Q: What does HSE12+SOC give for the (110) surface of rubidium aluminum sulfide RbAlS2 in Ama2, No. 40 (film thickness 13.1 Å)?
A: The ionisation energy is 6.20 eV.

Q: What does DFT-HSE06 give for the (010) surface of zirconium germanate (ZrGeO4) in P21/c, No. 14 (film thickness 9.3 Å)?
A: The ionisation energy is 8.71 eV.

Task: estimate the HISS result for a 2D sheet of arsenic(III) oxide (As2O3).
Answer: ionisation energy 7.23 eV

Task: estimate the HISS result for the (010) surface of magnesium zinc telluride MgZnTe2 in Pna21, No. 33 (film thickness 8.9 Å).
Answer: ionisation energy 6.44 eV

Task: estimate the SCAN+rVV10 result for a 2D sheet of SnGeSTe in Pm, No. 6 (1L) (remark: doubtful).
Answer: ionisation energy 4.76 eV

Task: estimate the DFT-r2SCAN result for the (11-20) surface of molybdenum zinc indium fluoride MoZnInF6 in P312, No. 149 (film thickness 8.2 Å).
Answer: ionisation energy 5.19 eV

Q: What does DFT (LDA) give for a thin film exposing the (11-20) face of magnesium cyanamide (MgCN2) (ca. 8 Å thick, outermost magnesium exchanged for cadmium)?
A: The ionisation energy is 5.39 eV.

Task: estimate the HSE06@PBE result for the (001) surface of barium hafnium oxide Ba2HfO4 in I4/mmm, No. 139 (film thickness 13.3 Å).
Answer: ionisation energy 4.87 eV

Task: estimate the DFT-HSE06 result for a thin film exposing the (001) face of germania (GeO2) (with a thickness of about 10 Å).
Answer: ionisation energy 9.68 eV

Q: What does HSE06+D3 give for a sheet of MgSn3O4 in C2/m (1 layer)?
A: The ionisation energy is 5.57 eV.

Task: estimate the HSE12s result for a 2D sheet of astatine (At) in Cmce, No. 64 (4-layer slab).
Answer: ionisation energy 6.14 eV

Q: What does vdW-DF2 give for the (010) surface of Pb3CdSnTe5 in Cm (9.0 Å film)?
A: The ionisation energy is 5.10 eV.

Task: estimate the DFT (LDA) result for a K2S2O5(010) slab in P21/m, No. 11 (film thickness 6.1 Å).
Answer: ionisation energy 5.58 eV

Q: What does DFT-HSE06 give for a BaAs2Te2Se6(110) slab in P-1, No. 2 (film thickness 4.3 Å)?
A: The ionisation energy is 5.05 eV.

Q: What does mTASK give for the (001) surface of MgCuP in P4/nmm (6.1 Å film)?
A: The ionisation energy is 2.34 eV.

Q: What does HISS+SOC give for a 2D sheet of Mo2STe3 in C2/m, No. 12 (1L) (remark: doubtful)?
A: The ionisation energy is 5.58 eV.